We ran r2SCAN on orthorhombic SrNiIn4 (Cmcm) and found that its energy of formation is -0.4 eV per atom.

When an orthorhombic Zr2NbGe2(110) slab (Immm) is calculated with r2SCAN, the surface energy is 1.3 J/m².

We ran r2SCAN+rVV10 on orthorhombic Ca3GeSe2S2 (Pmn21) and found that its energy of formation is -1.9 eV per atom.

We ran r2SCAN+D4 on rhombohedral Bi4Se2S (R-3m) and found that its energy of formation is -0.3 eV per atom.

We ran HSE06 on rhombohedral K3Cu3As2S6 (R32) and found that its calculated band gap is 3.0 eV.

When monoclinic La2ThScNi4 (Pm) is calculated with r2SCAN, the shear modulus is 22 GPa and the Young's modulus is 61 GPa.

We ran r2SCAN on a monoclinic LiCaMgSiN3(111) slab (C2/m) and found that its surface energy is 1.4 J/m².

When tetragonal Sc8ThN9 (I4/mmm) is calculated with PBEsol, the surface energy of the lowest termination of the easiest face is 0.70 J/m² and the work function of the lowest termination of the easiest face is 1.61 eV.

We ran r2SCAN on Ta3AgAl2C (Fd-3m) and found that its net moment is 0.0 μB per atom.

When orthorhombic SnOF2 (Pnma) is calculated with r2SCAN+rVV10, the volume is 13 Å³ per atom.

We ran r2SCAN on orthorhombic Ni2Ge2Se3S (Fmm2) and found that its energy of formation is -0.1 eV per atom.

When a hexagonal tantalum disilicide(0001) slab is calculated with r2SCAN, the surface energy is 2.5 J/m².

When Ca5Mg4V6O24 (I4122) is calculated with HSE06, the calculated least direct gap is 4.94 eV, the density is 3.42 g/cm³ and the energy above competing phases is -32 meV/atom. In the lab, Ca5Mg4V6O24 (Ia-3d) shows an optical gap of 2.59 eV (powder, undoped, UV-vis diffuse reflectance).

When orthorhombic La2Pt (Pnma) is calculated with r2SCAN, the energy of formation is -0.8 eV per atom.

We ran r2SCAN on Y5Ag2 (C2/c) and found that its volume is 29 Å³ per atom.

When monoclinic Sc2Te3 (scandium(III) telluride) (P2/m) is calculated with r2SCAN+rVV10, the calculated band gap is 0.0 eV.